Crystal; Symmetry; Case; Method; Remark; Result; measured
WSiC2; P6_3mc, #186; -; MACE-MPA-0 (machine-learned potential); without LO-TO splitting; highest zone-center phonon 698 cm⁻¹; -
SnTi2Sr2BaO9; P3m1, #156; -; PBE; -; volume 13 Å³ per atom; -
Al3In2P2As3; R3m, #160; -; PBEsol; -; formation energy -0.3 eV per atom; -
SbTaO4; Cmmm; -; MACE-MPA-0 (machine-learned potential); without LO-TO splitting; highest zone-center phonon 673 cm⁻¹; -
MoGeSi; I4mm, #107; -; PBE; -; "lattice constant a 3.277 Å; lattice constant c 8.083 Å; density 7.522 g/cm³; mean distance to the nearest neighbour 2.638 Å; shortest distance from Mo to its first shell of neighbours 2.644 Å; longest distance from Mo to its first shell of neighbours 2.769 Å"; -
SnCSi6; R3m, #160; -; GFN1-xTB (tight binding); -; "elastic constant C44 26.89 GPa; Poisson's ratio (Hill average) 0.357; Vickers hardness (empirical estimate) 4.643 GPa; longitudinal speed of sound in a polycrystal 6.632 km/s; transverse speed of sound in a polycrystal 3.128 km/s; elastic Debye temperature 387.6 K"; -
AlB3N4; Pm, #6; +3.6% shear deformation between [100] and [010]; GFN1-xTB (tight binding); doubtful; hole mass (harmonic mean over directions) 1.307 m_e; -
elpasolite LaLiCs2Br6; Fm-3m, #225; -; r2SCAN; -; "density 4.080 g/cm³; mean distance to the nearest neighbour 3.012 Å; lattice constant a 11.32 Å; mean distance from the Br site to its 2 nearest neighbours 2.830 Å"; "a = 11.289 Å (cubic elpasolite, X-ray diffraction refinement); LaLiCs2Br6 (elpasolite, Fm-3m): density 4.2 g/cm³ (single crystal, Ce-doped)"
LuLiO2; R-3m, #166; -; PBE; -; "density 7.485 g/cm³; mean distance to the nearest neighbour 2.263 Å; lattice constant a 3.295 Å; lattice constant c 15.14 Å; mean distance from the Li site to its 6 nearest neighbours 2.324 Å"; -
4H-SiC; -; under biaxial strain of -4.5% in the (0001) plane; PBEsol; -; "energy relative to the unstrained cell 86.42 meV/atom; mean in-plane stress, positive in tension -32.20 GPa"; -
Bi-IV; Cmce; -; PBE; doubtful: the k-mesh, or the interpolation on it, may be too coarse; density of states within about 0.4 eV of the Fermi level 0.557 states/eV per atom; -
InBAsSb; R3m, #160; -; PBE; -; formation energy 0.1 eV per atom; -
cubic RuSrO3; -; -; LDA; -; formation energy -2.2 eV per atom; -
rhombohedral graphite (C); -; under biaxial strain of -2% in the (0001) plane; r2SCAN+rVV10; -; "lattice constant a 2.408 Å; lattice constant c 9.976 Å; density 2.388 g/cm³; mean distance to the nearest neighbour 1.390 Å; shortest distance from C to its first shell of neighbours 1.390 Å; longest distance from C to its first shell of neighbours 1.390 Å"; "unstrained C (graphite, P63/mmc): density 2.2 g/cm³ (single crystal); unstrained C (rhombohedral graphite, R-3m): a = 2.46, c = 10.061 Å (hexagonal axes, X-ray diffraction)"
Al4CuRu; P2_1/m, #11; uniaxially strained by -1.5% along [001]; PET-MAD-S 1.6 (machine-learned potential); -; volume 16 Å³ per atom; -
Ni5CoFe6; P4/mmm, #123; under biaxial strain of +1% in the (001) plane; PBEsol; doubtful: the average over energy may be far from the value at the Fermi level itself, and can even change the other way; density of states within about 0.4 eV of the Fermi level 0.882 states/eV per atom; -